{"formula": "substitutional Cl at the O site in a-InGaZnO with In:Ga:Zn = 1:1:2", "case": "charge +1, as a chloride ion, with Cl bonded to Zn at 2.53 Å, In at 2.68 Å, In at 2.71 Å", "xc": "r2SCAN", "remark": "a learned potential made the glass", "highest harmonic vibrational frequency of the defect atoms (host fixed) [cm-1]": 205, "atoms-in-molecules (AIM) charge on that chlorine atom [e]": -0.66}